Calculated properties

Q: What does DFT (r2SCAN) give for U<sub>3</sub>O<sub>6</sub>F [C2/m, No. 12]?
A: The net magnetic moment is 0.00 μB/atom.

Q: What does r2SCAN+rVV10 give for NaLi<sub>2</sub>ScBr<sub>6</sub> [C2, No. 5]?
A: The net magnetic moment is 0.00 μB/atom.

Q: What does DFT (r2SCAN) give for NaCuTiS<sub>3</sub> [Cmcm, No. 63]?
A: The net magnetic moment is 0.00 μB/atom.

Q: What does r2SCAN+rVV10 give for Fe3VS4 [P63mc]?
A: The net magnetic moment is 0.00 μB/atom.